Computed values

Calculations on orthorhombic CoNiSi in Pnma with DFT (r2SCAN) yield a density of 7.59 g/cm³, an energy above competing phases of 6 meV/atom, a cohesive energy of 5.10 eV/atom and a states at Fermi level of 0.51 per eV per atom.
With DFT (r2SCAN), we obtain for trigonal La2H2Se in P-3m1 a formation energy of -1.37 eV/atom.